Calculated properties

We ran PET-OMat-S (machine-learned potential) on neutral antisite Ti on the Te sublattice (TiTe) in hexagonal WTiS<sub>2</sub>Te<sub>2</sub> (P-6m2) (24-atom cell, μ<sub>i</sub> = μ<sub>i</sub>(pure element)) (remark: doubtful: it includes the strain energy of another functional's geometry) and found that its formation energy is 0.56 eV.
We ran PBEsol+D3(BJ) on the neutral Ga vacancy (VGa) (next to 4 As) in monoclinic Ga<sub>5</sub>N<sub>2</sub>As<sub>3</sub> (Cm) (30-atom cell, μ<sub>i</sub> = μ<sub>i</sub>(pure element)) (remark: doubtful: it includes the strain energy of another functional's geometry) and found that its formation energy is 2.35 eV.
We ran GGA-PBEsol on the neutral Nb self-interstitial (Nb<sub>i</sub>) in hexagonal Nb<sub>3</sub>S<sub>4</sub> (P6<sub>3</sub>/m) (Nb-rich limit, 28-atom supercell) (remark: doubtful: it includes the strain energy of another functional's geometry) and found that its formation energy is 2.03 eV.
When a neutral Li interstitial defect (Li<sub>i</sub>) in rhombohedral ordered ScGa<sub>0.5</sub>Al<sub>0.5</sub>O<sub>3</sub> (R3) (40-atom cell, μ<sub>i</sub> = μ<sub>i</sub>(pure element)) is calculated with GGA-PBEsol, the formation energy is 1.66 eV.
When a neutral Sb-on-Au antisite (next to 9 Au and 3 Sb) in Au5Sb (R32) (24-atom cell, Sb-rich) is calculated with GGA-PBEsol, the formation energy is 0.51 eV.
We ran rev-vdW-DF2 on the neutral Sb vacancy (VSb) (site 1 of 2) in rhombohedral GeSb<sub>2</sub>S<sub>2</sub>Te<sub>2</sub> (R3m) (28-atom cell, μ<sub>i</sub> = μ<sub>i</sub>(pure element)) and found that its formation energy is 0.79 eV.
When a neutral Si vacancy in α-quartz SiO2 (P3121) (27-atom cell, O-rich) is calculated with GGA-PBEsol, the formation energy is 7.69 eV.
When the neutral O vacancy (VO) (site 1 of 4) in monoclinic LaTaO<sub>4</sub> (P2<sub>1</sub>/c) (24-atom cell, μ<sub>i</sub> = μ<sub>i</sub>(pure element)) is calculated with MACE-MPA-0+D3(BJ) (machine-learned potential), the formation energy is 6.56 eV.
When the neutral Sc vacancy (VSc) (7-fold site) in rhombohedral Sc<sub>2</sub>CSe (R3m) (28-atom cell, μ<sub>i</sub> = μ<sub>i</sub>(pure element)) is calculated with r²SCAN (remark: doubtful: it includes the strain energy of another functional's geometry), the formation energy is 5.38 eV.
When a neutral Hf vacancy (site 1 of 3) in Hf3ZrO8 (P1) (24-atom cell, from the pure elements) is calculated with LAK (remark: doubtful: it includes the strain energy of another functional's geometry), the formation energy is 17.17 eV.
We ran SevenNet-l3i5 (machine-learned potential) on the neutral C vacancy (VC) (site 3 of 4) in monoclinic HfTa<sub>2</sub>C<sub>3</sub> (P2/m) (24-atom cell, μ<sub>i</sub> = μ<sub>i</sub>(pure element)) and found that its formation energy is 1.20 eV.
We ran GGA-PBEsol on the neutral Sb vacancy (VSb) (site 6 of 6) in monoclinic ordered In<sub>0.125</sub>Ga<sub>0.5</sub>Al<sub>0.375</sub>Sb<sub>0.75</sub>As<sub>0.25</sub> (Pm) (32-atom cell, μ<sub>i</sub> = μ<sub>i</sub>(pure element)) and found that its formation energy is 2.74 eV.